LDA on r²SCAN+rVV10 geometries predicts that an unsupported 8-cation-layer HfO2 (111) slab cleaved from the cubic Fm-3m phase (pristine surface, fixed symmetry) (remark: not checked against measurements) has an energy of the crystal that it was cut from relative to the bulk monoclinic (P21/c) phase of 166.0 meV per cation.

r²SCAN on r²SCAN+rVV10 geometries gives a free-standing (010) film of 6 cation layers cut from non-polar orthorhombic (Pbcn) Hf0.5Zr0.5O2 (indexed on a 4.9 × 5.7 × 5.2 Å cell, Hf and Zr in alternate planes, with 1 H2O taken up on each face per 26 Å² cell) (remark: not checked against measurements) an energy of the crystal that it was cut from relative to the bulk monoclinic (P21/c) phase of 107.4 meV per cation.

r²SCAN+rVV10 predicts that a free-standing (001) film of 4 cation layers cut from tetragonal (P42/nmc) ZrO2 (indexed on a 3.6 × 3.6 × 5.2 Å cell, with 2 × (O replaced by 2 F) on each face per 26 Å² cell) (remark: not checked against measurements) has an energy of the crystal that it was cut from relative to the bulk monoclinic (P21/c) phase of 60.9 meV per cation.